Relaxed structures from a DFT study of these cases:
- rutile TiO2 with 4 V for Ti and 1 Ti vacancy in 16 formula units; lowest arrangement found, stress-free
- anatase TiO2 with 4 V for Ti and 1 Ti vacancy in 16 formula units; lowest arrangement found, stress-free
- α-PbO2-type TiO2 with 4 V for Ti and 1 Ti vacancy in 16 formula units; lowest arrangement found, stress-free

They can include metastable forms, forms that only their symmetry keeps from distorting, and reference structures, such as a clean host or a free molecule. Many lattices were held, and may come from another functional. Learned potentials proposed many of the starting structures, and made any amorphous part.

A crystal, started in the rutile structure (Ti11V4O32), loosely relaxed in PBEsol with the lattice free:
{"group": "Fmm2", "cell": {"a": 12.905, "b": 12.97, "c": 11.71}, "sites": [["O", "8c", 0, 0.149, 0.2472], ["O", "8c", 0, 0.1533, 0.7516], ["O", "8c", 0, 0.1541, 0.49], ["O", "8c", 0, 0.1554, 0.9916], ["O", "8d", 0.0964, 0, 0.6206], ["O", "8d", 0.0979, 0, 0.371], ["O", "8d", 0.1005, 0, 0.8531], ["O", "8d", 0.1007, 0, 0.1373], ["O", "16e", 0.149, 0.2493, 0.8718], ["O", "16e", 0.1512, 0.2494, 0.6209], ["O", "16e", 0.2476, 0.0981, 0.996], ["O", "16e", 0.2498, 0.0998, 0.7458], ["Ti", "4a", 0, 0, 0.4941], ["Ti", "8b", 0.25, 0.25, 0.0017], ["Ti", "8b", 0.25, 0.25, 0.2512], ["Ti", "8c", 0, 0.2474, 0.1386], ["Ti", "8d", 0.2431, 0, 0.3727], ["Ti", "8d", 0.2436, 0, 0.6231], ["V", "4a", 0, 0, 0.226], ["V", "4a", 0, 0, 0.7649], ["V", "8c", 0, 0.243, 0.8911]]}

A crystal, started in the rutile structure (32 O, 11 Ti and 4 V atoms), loosely relaxed in PBEsol with the lattice free:
47
Lattice="4.596 4.5758 5.8405 4.5869 4.5922 -5.8462 -4.5908 4.587 -5.8532" pbc="T T T"
O 0.861 8.251 -10.258
O 0.864 8.29 -7.318
Ti 2.348 11.359 -7.292
Ti -2.214 6.753 -7.227
Ti 2.327 6.93 -7.21
O 1.389 10.555 -5.865
O 3.174 12.325 -5.877
Ti 4.574 4.606 -5.812
O 1.374 5.953 -5.846
O 3.125 7.725 -5.826
O -0.974 5.528 -4.449
O 3.658 5.455 -4.388
Ti 2.362 6.963 -4.351
O 0.875 8.267 -4.4
Ti 2.333 11.4 -4.378
O 0.816 3.736 -4.325
V -2.166 6.72 -4.301
O 5.495 8.244 -4.252
O 3.642 10.108 -4.19
V 4.613 9.073 -3.173
O 5.971 5.975 -3.046
O -1.411 3.193 -2.944
O 3.161 3.204 -2.902
Ti 4.496 4.529 -2.9
O 1.393 5.961 -2.871
O 3.221 7.8 -2.921
Ti 0.046 9.205 -2.91
O 5.953 10.529 -2.949
V 0.177 4.572 -2.738
O -0.962 5.49 -1.737
O 0.906 3.648 -1.622
O 5.493 8.256 -1.559
O 3.65 5.51 -1.472
O 0.905 8.22 -1.487
O 3.68 10.06 -1.424
V 2.237 6.825 -1.268
O 1.422 6.009 -0.102
O 3.177 7.754 -0.097
Ti 4.748 9.108 -0.118
Ti 4.542 4.554 0.032
O 1.36 1.415 0.052
O 3.127 3.197 0.051
O 3.681 5.483 1.445
Ti 2.277 6.865 1.599
O 3.17 3.161 2.803
O 5.952 5.967 2.935
O 3.682 5.437 4.377

A crystal, started in the rutile structure (Ti11V4O32), loosely relaxed in PBEsol with the lattice free:
{"group": "Cm", "cell": {"a": 11.696, "b": 12.941, "c": 8.735, "beta": 131.97}, "sites": [["O", "2a", 0.0995, 0, 0.6978], ["O", "2a", 0.1042, 0.5, 0.7027], ["O", "2a", 0.1462, 0, 0.3025], ["O", "2a", 0.1604, 0.5, 0.3152], ["O", "2a", 0.3329, 0, 0.6834], ["O", "2a", 0.3508, 0.5, 0.7016], ["O", "2a", 0.4012, 0, 0.3095], ["O", "2a", 0.4039, 0.5, 0.2975], ["O", "4b", 0.0997, 0.2529, 0.1986], ["O", "4b", 0.1211, 0.0942, 0.001], ["O", "4b", 0.1245, 0.148, 0.5], ["O", "4b", 0.1277, 0.3468, 0.5033], ["O", "4b", 0.143, 0.3997, 0.0008], ["O", "4b", 0.1531, 0.2504, 0.8053], ["O", "4b", 0.3501, 0.2507, 0.201], ["O", "4b", 0.3542, 0.0996, 0.0047], ["O", "4b", 0.3761, 0.1515, 0.5037], ["O", "4b", 0.3775, 0.3481, 0.5053], ["O", "4b", 0.3839, 0.4027, 0.9989], ["O", "4b", 0.4039, 0.2449, 0.8085], ["Ti", "2a", 0.1167, 0.5, 0.4764], ["Ti", "2a", 0.3674, 0.5, 0.4733], ["Ti", "2a", 0.3914, 0, 0.5118], ["Ti", "4b", 0.0063, 0.2487, 0.5071], ["Ti", "4b", 0.1292, 0.2404, 0.0055], ["Ti", "4b", 0.2565, 0.2504, 0.5071], ["Ti", "4b", 0.3799, 0.2434, 0.0068], ["V", "2a", 0.1425, 0, 0.4946], ["V", "2a", 0.23, 0.5, 0.0003], ["V", "2a", 0.2431, 0, 0.9695], ["V", "2a", 0.4711, 0.5, 0.9687]]}

A crystal, started in the rutile structure (Ti11V4O32), relaxed in PBEsol with the lattice free:
{"group": "C2", "cell": {"a": 11.701, "b": 12.922, "c": 8.724, "beta": 131.96}, "sites": [["O", "4c", 0.0976, 0.8751, 0.1963], ["O", "4c", 0.0982, 0.1229, 0.6961], ["O", "4c", 0.0986, 0.6278, 0.6961], ["O", "4c", 0.1029, 0.3755, 0.1934], ["O", "4c", 0.1238, 0.227, 0.9979], ["O", "4c", 0.1238, 0.5244, 0.9971], ["O", "4c", 0.1253, 0.0272, 0.9997], ["O", "4c", 0.126, 0.2785, 0.5005], ["O", "4c", 0.1262, 0.7228, 0.0001], ["O", "4c", 0.1264, 0.4727, 0.5009], ["O", "4c", 0.1405, 0.775, 0.4965], ["O", "4c", 0.1405, 0.9761, 0.4964], ["O", "4c", 0.1488, 0.3754, 0.8057], ["O", "4c", 0.1508, 0.1263, 0.3], ["O", "4c", 0.1514, 0.6246, 0.3008], ["O", "4c", 0.1661, 0.8744, 0.8153], ["Ti", "2a", 0, 0.1223, 0], ["Ti", "2a", 0, 0.6215, 0], ["Ti", "2b", 0, 0.3759, 0.5], ["Ti", "4c", 0.1243, 0.6185, 0.4984], ["Ti", "4c", 0.1245, 0.1329, 0.4983], ["Ti", "4c", 0.1391, 0.8723, 0.0255], ["Ti", "4c", 0.2473, 0.6206, 0.0006], ["V", "4c", 0.1459, 0.368, 0.0356], ["V", "4c", 0.226, 0.8756, 0.4913]]}

A crystal, started in the rutile structure (Ti11V4O32), relaxed in r2SCAN+rVV10 with the lattice free:
{"group": "C2", "cell": {"a": 11.735, "b": 12.894, "c": 8.728, "beta": 132.1}, "sites": [["O", "4c", 0.0978, 0.875, 0.1965], ["O", "4c", 0.0985, 0.123, 0.6963], ["O", "4c", 0.0989, 0.6274, 0.6963], ["O", "4c", 0.1042, 0.3753, 0.1944], ["O", "4c", 0.1236, 0.2271, 0.9972], ["O", "4c", 0.1237, 0.5237, 0.9967], ["O", "4c", 0.125, 0.0271, 0.9993], ["O", "4c", 0.1256, 0.7227, 0.9997], ["O", "4c", 0.1262, 0.2783, 0.5004], ["O", "4c", 0.1265, 0.4724, 0.5007], ["O", "4c", 0.1382, 0.9754, 0.4951], ["O", "4c", 0.1383, 0.7752, 0.4952], ["O", "4c", 0.1495, 0.3752, 0.806], ["O", "4c", 0.1511, 0.1264, 0.3002], ["O", "4c", 0.1515, 0.6241, 0.3008], ["O", "4c", 0.1655, 0.8743, 0.8131], ["Ti", "2a", 0, 0.1235, 0], ["Ti", "2a", 0, 0.6214, 0], ["Ti", "2b", 0, 0.3757, 0.5], ["Ti", "4c", 0.1242, 0.6178, 0.498], ["Ti", "4c", 0.1243, 0.1332, 0.498], ["Ti", "4c", 0.1385, 0.8728, 0.0251], ["Ti", "4c", 0.2479, 0.6215, 0.0004], ["V", "4c", 0.1473, 0.3696, 0.0371], ["V", "4c", 0.2243, 0.8754, 0.4915]]}

A crystal, started in the rutile structure (Ti11V4O32), relaxed in LDA with the lattice free:
{"group": "C2", "cell": {"a": 11.605, "b": 12.79, "c": 8.647, "beta": 132.0}, "sites": [["O", "4c", 0.0978, 0.8748, 0.1968], ["O", "4c", 0.0986, 0.1225, 0.6965], ["O", "4c", 0.0988, 0.6274, 0.6966], ["O", "4c", 0.102, 0.3749, 0.1936], ["O", "4c", 0.124, 0.2267, 0.9978], ["O", "4c", 0.1241, 0.523, 0.9975], ["O", "4c", 0.1253, 0.0266, 0.9995], ["O", "4c", 0.1256, 0.7227, 0.9996], ["O", "4c", 0.1268, 0.278, 0.5005], ["O", "4c", 0.1269, 0.472, 0.5007], ["O", "4c", 0.1409, 0.7739, 0.4973], ["O", "4c", 0.141, 0.976, 0.4973], ["O", "4c", 0.1485, 0.3749, 0.8061], ["O", "4c", 0.1508, 0.1257, 0.2999], ["O", "4c", 0.151, 0.6242, 0.3001], ["O", "4c", 0.1643, 0.8745, 0.813], ["Ti", "2a", 0, 0.1249, 0], ["Ti", "2a", 0, 0.6224, 0], ["Ti", "2b", 0, 0.3751, 0.5], ["Ti", "4c", 0.1243, 0.6189, 0.4983], ["Ti", "4c", 0.1244, 0.1311, 0.4983], ["Ti", "4c", 0.1375, 0.8739, 0.0224], ["Ti", "4c", 0.249, 0.6231, 0.0001], ["V", "4c", 0.1461, 0.3724, 0.0355], ["V", "4c", 0.2276, 0.875, 0.4917]]}

A crystal, started in the columbite structure (32 O, 11 Ti and 4 V atoms), loosely relaxed in PBEsol with the lattice free:
47
Lattice="4.495 5.4881 0.0126 4.5252 -5.5131 -0.0048 -0.0084 -0.0155 -9.7275" pbc="T T T"
O 3.283 -3.462 -9.364
O 7.956 -0.766 -9.299
O 3.488 -0.71 -9.331
O 3.296 2.04 -9.336
Ti 4.554 -4.57 -8.539
V 6.697 -1.787 -8.505
Ti 2.25 -1.867 -8.448
Ti 4.416 0.896 -8.41
O 5.7 -0.662 -7.884
O 5.729 -3.385 -7.707
O 0.998 -0.664 -7.689
O 5.684 2.058 -7.669
O 3.226 -2.185 -6.969
O 7.999 0.609 -6.866
O 3.392 0.692 -6.925
O 3.228 3.416 -6.903
Ti 2.237 1.783 -6.09
Ti 6.889 1.912 -6.145
Ti 4.477 4.545 -6.07
O 0.984 0.67 -5.241
O 5.757 3.467 -5.19
O 5.876 -2.162 -5.097
O 5.542 0.766 -5.142
O 3.278 -3.35 -4.412
O 7.943 -0.715 -4.401
O 3.363 2.046 -4.426
O 3.356 -0.592 -4.256
V 4.602 0.978 -3.791
V 6.67 -1.789 -3.695
V 2.319 -1.709 -3.683
Ti 4.498 -4.507 -3.62
O 1.072 -0.715 -2.852
O 5.568 -0.696 -2.886
O 5.754 -3.4 -2.816
O 5.636 2.006 -2.841
O 3.254 -2.096 -2.103
O 3.512 0.62 -2.011
O 7.996 0.615 -2.023
O 3.251 3.384 -2.035
Ti 4.469 -0.93 -1.179
Ti 2.34 1.765 -1.218
Ti 6.725 1.754 -1.183
Ti 4.488 4.479 -1.211
O 1.025 0.622 -0.392
O 5.531 0.608 -0.441
O 5.72 3.35 -0.433
O 5.763 -2.102 -0.336

A crystal, started in the columbite structure (32 O, 11 Ti and 4 V atoms), loosely relaxed in PBEsol with the lattice free:
47
Lattice="4.4885 5.4898 0.0017 4.5249 -5.5201 0.0047 -0.0069 0.0027 -9.7487" pbc="T T T"
O 3.267 -3.485 -9.394
O 3.455 -0.726 -9.371
O 8.02 -0.721 -9.362
O 3.248 2.029 -9.437
Ti 4.492 -4.6 -8.533
Ti 2.214 -1.859 -8.496
Ti 6.735 -1.857 -8.475
Ti 4.526 0.731 -8.352
O 5.635 -0.63 -7.853
O 5.718 -3.431 -7.709
O 1 -0.666 -7.698
O 5.672 2.073 -7.703
O 3.236 -2.176 -7.011
O 7.992 0.607 -6.897
O 3.376 0.692 -6.947
O 3.244 3.394 -6.854
Ti 6.9 1.969 -6.178
Ti 2.23 1.77 -6.103
Ti 4.489 4.549 -6.065
O 0.973 0.656 -5.237
O 5.538 0.764 -5.186
O 5.766 3.458 -5.211
O 5.85 -2.197 -5.073
O 3.284 -3.364 -4.424
O 7.923 -0.744 -4.397
O 3.354 2.017 -4.433
O 3.359 -0.592 -4.235
V 4.608 0.945 -3.848
V 6.65 -1.809 -3.683
V 2.317 -1.713 -3.657
Ti 4.509 -4.499 -3.605
O 1.063 -0.73 -2.869
O 5.529 -0.697 -2.887
O 5.618 1.976 -2.862
O 5.767 -3.42 -2.779
O 3.239 -2.122 -2.111
O 7.986 0.596 -2.033
O 3.386 0.67 -1.967
O 3.225 3.346 -2.041
V 2.349 1.718 -1.157
Ti 6.69 1.735 -1.204
Ti 4.433 4.459 -1.233
Ti 4.524 -1.023 -1.142
O 5.486 0.579 -0.476
O 5.703 3.329 -0.455
O 5.716 -2.156 -0.402
O 1.088 0.66 -0.44

A crystal, started in the columbite structure (32 O, 11 Ti and 4 V atoms), loosely relaxed in PBEsol with the lattice free:
47
Lattice="4.5184 5.5022 -0.0321 4.5017 -5.4884 0.0072 0.0269 0.0351 -9.7627" pbc="T T T"
O 3.329 -3.383 -9.347
O 3.452 -0.663 -9.336
O 8.077 -0.615 -9.335
O 3.319 2.133 -9.308
Ti 4.503 -4.519 -8.578
V 2.218 -1.717 -8.601
Ti 6.868 -1.742 -8.581
Ti 4.589 1.007 -8.516
O 1.171 -0.685 -7.809
O 5.785 2.156 -7.775
O 5.574 -0.613 -7.716
O 5.811 -3.392 -7.641
O 3.308 -2.075 -6.998
O 8.103 0.637 -6.915
O 3.485 0.724 -6.894
O 3.418 3.497 -6.903
Ti 4.552 -0.996 -6.135
V 2.209 1.707 -6.108
Ti 6.844 1.822 -6.119
V 4.39 4.574 -5.939
O 1.198 0.58 -5.506
O 5.765 -2.152 -5.312
O 5.568 0.656 -5.311
O 5.688 3.489 -5.344
O 3.209 -3.304 -4.567
O 7.989 -0.763 -4.579
O 3.526 -0.658 -4.5
O 3.268 2.036 -4.537
Ti 2.384 -1.92 -3.732
Ti 4.531 0.915 -3.719
Ti 6.648 -2.015 -3.573
O 5.75 2.066 -2.865
O 5.551 -0.661 -2.838
O 5.824 -3.343 -2.729
O 1.039 -0.786 -2.711
O 3.298 -2.112 -2.021
O 3.502 0.628 -2.043
O 3.376 3.428 -1.992
O 7.933 0.584 -1.913
V 4.462 4.786 -1.494
Ti 4.531 -0.95 -1.244
Ti 2.284 1.775 -1.22
Ti 6.705 1.862 -1.245
O 1.036 0.624 -0.4
O 5.518 0.663 -0.388
O 5.781 3.421 -0.36
O 5.748 -2.071 -0.346

A crystal, started in the columbite structure (32 O, 11 Ti and 4 V atoms), loosely relaxed in PBEsol with the lattice free:
47
Lattice="4.4752 5.4729 -0.0117 4.5447 -5.5305 0.028 -0.0175 0.0354 -9.7567" pbc="T T T"
O 3.317 -3.404 -9.359
O 8.046 -0.674 -9.354
O 3.405 -0.689 -9.318
O 3.283 2.127 -9.307
Ti 4.515 -4.511 -8.576
V 2.152 -1.733 -8.57
Ti 6.883 -1.79 -8.482
Ti 4.502 1 -8.475
O 1.097 -0.677 -7.817
O 5.761 -3.412 -7.7
O 5.537 -0.66 -7.721
O 5.749 2.122 -7.698
O 3.242 -2.103 -6.972
O 3.497 0.65 -6.9
O 7.911 0.648 -6.898
O 3.34 3.518 -6.9
Ti 4.489 -0.995 -6.181
V 6.817 1.734 -6.073
Ti 2.166 1.764 -6.088
V 4.422 4.572 -5.831
O 1.028 0.536 -5.527
O 5.713 -2.144 -5.271
O 5.593 0.68 -5.328
O 5.597 3.417 -5.289
O 3.167 -3.311 -4.662
O 7.967 -0.829 -4.503
O 3.498 -0.669 -4.492
O 3.239 2.029 -4.466
Ti 4.452 0.907 -3.655
Ti 6.595 -2.009 -3.582
Ti 2.323 -1.841 -3.63
O 5.753 2.038 -2.862
O 5.531 -0.677 -2.816
O 5.833 -3.371 -2.701
O 1.063 -0.771 -2.702
O 3.311 -2.121 -2.036
O 3.486 0.641 -2.038
O 3.336 3.449 -1.971
O 7.924 0.555 -1.925
V 4.352 4.811 -1.473
Ti 4.583 -0.987 -1.168
Ti 2.259 1.812 -1.227
Ti 6.673 1.845 -1.2
O 1.023 0.642 -0.412
O 5.509 0.617 -0.382
O 5.777 -2.103 -0.34
O 5.753 3.352 -0.318

A crystal, started in the columbite structure (32 O, 11 Ti and 4 V atoms), loosely relaxed in PBEsol with the lattice free:
47
Lattice="4.4551 5.4561 0.007 4.566 -5.5481 0.0106 -0.0189 0.003 -9.7486" pbc="T T T"
O 3.153 2.144 -9.534
O 3.422 -0.883 -9.366
O 3.271 -3.493 -9.331
O 8.033 -0.731 -9.349
Ti 4.502 -4.578 -8.573
Ti 6.778 -1.869 -8.478
V 1.996 -2.032 -8.404
O 5.791 -3.483 -7.733
O 1.06 -0.733 -7.748
O 5.733 2.109 -7.66
O 5.642 -0.775 -7.649
O 3.288 -2.116 -6.965
O 8.007 0.578 -6.904
O 3.272 3.366 -6.9
O 3.363 0.568 -6.796
Ti 4.455 -0.776 -6.271
Ti 2.258 1.783 -6.139
Ti 6.853 1.767 -6.06
Ti 4.467 4.495 -5.957
O 0.978 0.647 -5.265
O 5.542 0.661 -5.278
O 5.764 -2.116 -5.178
O 5.732 3.388 -5.236
O 3.282 2.076 -4.477
O 3.354 -3.406 -4.448
O 7.943 -0.778 -4.417
O 3.536 -0.666 -4.423
V 6.611 -1.849 -3.687
Ti 4.474 0.961 -3.72
Ti 4.588 -4.568 -3.596
Ti 2.352 -1.784 -3.593
O 5.626 -0.745 -2.928
O 5.805 -3.412 -2.829
O 1.046 -0.637 -2.836
O 5.731 2.061 -2.816
O 3.212 3.37 -2.07
O 3.381 -2.023 -1.994
O 3.423 0.648 -2.003
O 8.011 0.565 -2.012
Ti 4.432 4.488 -1.27
Ti 6.686 1.685 -1.191
V 2.359 1.76 -1.169
V 4.449 -0.969 -0.906
O 5.538 0.472 -0.618
O 1.087 0.704 -0.451
O 5.658 -2.125 -0.394
O 5.703 3.334 -0.331

A crystal, started in the columbite structure (Ti11V4O32), relaxed in PBEsol with the lattice free:
{"group": "C2", "cell": {"a": 9.023, "b": 10.992, "c": 9.755, "beta": 90.47}, "sites": [["O", "4c", 0.1086, 0.4426, 0.3306], ["O", "4c", 0.1117, 0.0615, 0.0843], ["O", "4c", 0.1137, 0.9425, 0.8334], ["O", "4c", 0.1142, 0.0578, 0.5856], ["O", "4c", 0.1144, 0.5714, 0.095], ["O", "4c", 0.1149, 0.5583, 0.5784], ["O", "4c", 0.1172, 0.9345, 0.3322], ["O", "4c", 0.1255, 0.684, 0.331], ["O", "4c", 0.1276, 0.6863, 0.8299], ["O", "4c", 0.1312, 0.4475, 0.8129], ["O", "4c", 0.1346, 0.1898, 0.3376], ["O", "4c", 0.1373, 0.808, 0.5791], ["O", "4c", 0.1382, 0.1966, 0.8303], ["O", "4c", 0.1388, 0.8156, 0.0887], ["O", "4c", 0.1402, 0.3112, 0.5917], ["O", "4c", 0.146, 0.3039, 0.0923], ["Ti", "2a", 0, 0.9161, 0], ["Ti", "2b", 0, 0.4205, 0.5], ["Ti", "2b", 0, 0.9117, 0.5], ["Ti", "4c", 0.0059, 0.0886, 0.75], ["Ti", "4c", 0.2364, 0.1783, 0.0093], ["Ti", "4c", 0.2461, 0.6616, 0.5037], ["Ti", "4c", 0.2468, 0.3375, 0.2487], ["V", "4c", 0.0149, 0.5866, 0.2351], ["V", "4c", 0.2429, 0.3452, 0.7519]]}

A crystal, started in the columbite structure (Ti11V4O32), loosely relaxed in r2SCAN+rVV10 with the lattice free:
{"group": "C2", "cell": {"a": 9.012, "b": 10.995, "c": 9.754, "beta": 90.47}, "sites": [["O", "4c", 0.1091, 0.4431, 0.3309], ["O", "4c", 0.112, 0.0611, 0.0846], ["O", "4c", 0.1144, 0.943, 0.8338], ["O", "4c", 0.1147, 0.5699, 0.0949], ["O", "4c", 0.1148, 0.0574, 0.5857], ["O", "4c", 0.1152, 0.558, 0.5793], ["O", "4c", 0.1178, 0.9352, 0.3321], ["O", "4c", 0.1251, 0.6844, 0.3305], ["O", "4c", 0.1271, 0.6865, 0.8307], ["O", "4c", 0.1313, 0.4469, 0.8152], ["O", "4c", 0.1343, 0.1904, 0.3381], ["O", "4c", 0.1367, 0.8076, 0.5797], ["O", "4c", 0.1374, 0.197, 0.8304], ["O", "4c", 0.1385, 0.8148, 0.0888], ["O", "4c", 0.1399, 0.311, 0.5921], ["O", "4c", 0.1448, 0.3034, 0.0923], ["Ti", "2a", 0, 0.9162, 0], ["Ti", "2b", 0, 0.4206, 0.5], ["Ti", "2b", 0, 0.9112, 0.5], ["Ti", "4c", 0.0053, 0.0887, 0.7496], ["Ti", "4c", 0.2358, 0.1784, 0.0086], ["Ti", "4c", 0.2458, 0.6613, 0.5035], ["Ti", "4c", 0.2463, 0.3379, 0.2483], ["V", "4c", 0.0151, 0.5871, 0.2343], ["V", "4c", 0.2423, 0.3459, 0.7523]]}

A crystal, started in the columbite structure (Ti11V4O32), loosely relaxed in LDA with the lattice free:
{"group": "C2", "cell": {"a": 8.939, "b": 10.877, "c": 9.677, "beta": 90.39}, "sites": [["O", "4c", 0.1091, 0.4434, 0.3309], ["O", "4c", 0.112, 0.0607, 0.0841], ["O", "4c", 0.1137, 0.5591, 0.58], ["O", "4c", 0.1137, 0.9425, 0.8334], ["O", "4c", 0.1143, 0.0577, 0.5852], ["O", "4c", 0.1146, 0.571, 0.0944], ["O", "4c", 0.1172, 0.9349, 0.3318], ["O", "4c", 0.1261, 0.6851, 0.3308], ["O", "4c", 0.1281, 0.6869, 0.8301], ["O", "4c", 0.1299, 0.4477, 0.813], ["O", "4c", 0.1345, 0.1903, 0.3375], ["O", "4c", 0.1374, 0.8081, 0.5794], ["O", "4c", 0.1384, 0.1965, 0.8296], ["O", "4c", 0.1391, 0.815, 0.0888], ["O", "4c", 0.14, 0.3111, 0.5913], ["O", "4c", 0.1445, 0.3042, 0.0914], ["Ti", "2a", 0, 0.9164, 0], ["Ti", "2b", 0, 0.4201, 0.5], ["Ti", "2b", 0, 0.9124, 0.5], ["Ti", "4c", 0.0049, 0.0875, 0.7497], ["Ti", "4c", 0.2369, 0.1781, 0.0082], ["Ti", "4c", 0.2454, 0.6623, 0.5031], ["Ti", "4c", 0.246, 0.3365, 0.2481], ["V", "4c", 0.014, 0.586, 0.2354], ["V", "4c", 0.2427, 0.3441, 0.7525]]}
